DFT results

r²SCAN gives BaFeIO6 in P312 a mass density of 5.06 g cm⁻³, an energy relative to competing phases of -33 meV per atom and a cohesive energy of 4.26 eV atom⁻¹.
r²SCAN gives K2Pd3Te4 in Fmmm a mass density of 5.48 g cm⁻³, an energy relative to competing phases of -4 meV per atom and a cohesive energy of 3.27 eV atom⁻¹.
In the lab, Bi2CuO4 (P4/ncc) shows a density of 8.56 g/cm³. r²SCAN gives copper bismuth oxide in Pnnm a mass density of 8.58 g cm⁻³, an energy relative to competing phases of 62 meV per atom and a cohesive energy of 3.93 eV atom⁻¹.
r²SCAN predicts that LuAsTe in P4/nmm has a mass density of 8.71 g cm⁻³, an energy relative to competing phases of 62 meV per atom, a cohesive energy of 4.34 eV atom⁻¹ and a DOS at E_F of 0.32 per eV per atom.
PBE gives Li3BeMnN4 in P-42m a mass density of 2.41 g cm⁻³, an energy relative to competing phases of 153 meV per atom and a cohesive energy of 4.15 eV atom⁻¹.
r²SCAN gives K2PdAs2 in Cmcm a mass density of 3.94 g cm⁻³, an energy relative to competing phases of -75 meV per atom and a cohesive energy of 2.94 eV atom⁻¹.
r²SCAN+U predicts that CoSiF6 in P312 has a mass density of 3.97 g cm⁻³ and an energy relative to competing phases of 26 meV per atom.
PBE predicts that V5SnB2 in I4/mcm has a mass density of 6.50 g cm⁻³, an energy relative to competing phases of 106 meV per atom, a cohesive energy of 5.70 eV atom⁻¹ and a DOS at E_F of 0.63 per eV per atom.
PBE predicts that TaAu in P4/nmm has a mass density of 17.55 g cm⁻³, a cohesive energy of 5.66 eV atom⁻¹ and a DOS at E_F of 1.22 per eV per atom.
r²SCAN gives TbMg6Ru in P4mm a mass density of 3.89 g cm⁻³ and a DOS at E_F of 0.41 per eV per atom.
r²SCAN gives Sr2MgMn2P2O2 in R-3m a mass density of 3.67 g cm⁻³, an energy relative to competing phases of 261 meV per atom, a cohesive energy of 4.31 eV atom⁻¹ and a DOS at E_F of 0.21 per eV per atom.
Measurements on Mn2Mo3O8 (P63mc) find a density of 5.85 g/cm³ (X-ray lattice constants). r²SCAN predicts that Mn2Mo3O8 in P63mc has a mass density of 5.90 g cm⁻³, an energy relative to competing phases of -56 meV per atom and a cohesive energy of 5.65 eV atom⁻¹.
PBE gives Cr3Re2 in I4/mmm a mass density of 13.53 g cm⁻³, an energy relative to competing phases of 38 meV per atom, a cohesive energy of 5.57 eV atom⁻¹ and a DOS at E_F of 1.12 per eV per atom.
In experiments on K2TiO3 (orthorhombic, Cmcm), the density is 3.1 g/cm³ (298 K). PBE gives K2TiO3 in Cmc21 a mass density of 2.44 g cm⁻³ and a cohesive energy of 5.17 eV atom⁻¹.
Measurements on Hg5In2Te8 (sphalerite type, F-43m) find a density of 7.4069 g/cm³ (calculated from X-ray lattice parameter). r²SCAN+rVV10 gives Hg5In2Te8 in I-4m2 a mass density of 7.18 g cm⁻³, an energy relative to competing phases of -4 meV per atom and a cohesive energy of 2.20 eV atom⁻¹.
r²SCAN gives LiY3Mn3Ge2 in P-62m a mass density of 5.29 g cm⁻³, a cohesive energy of 3.97 eV atom⁻¹ and a DOS at E_F of 0.338 per eV per atom.